Formula, Space group, System, Functional, Adsorption energy E_ads of NH₃ on a surface metal or metalloid cation [eV]
Ba₂O₈V₂Zn, P2₁/c, (101)-oriented surface, r2SCAN+U, -1.24